Computed values

HSEsol gives MnZr$_{3}$(P$_{2}$O$_{7}$)$_{4}$ (No. 1) a calculated minimum direct band gap of 3.63 eV, a theoretical density of 3.08 g/cc and an energy relative to competing phases of 35 meV/atom.
DFT-r2SCAN predicts that Ag24MnP24S23 (P1) has a theoretical density of 4.58 g/cc, an energy relative to competing phases of 79 meV/atom and a cohesive energy of the solid of 3.21 eV/atom.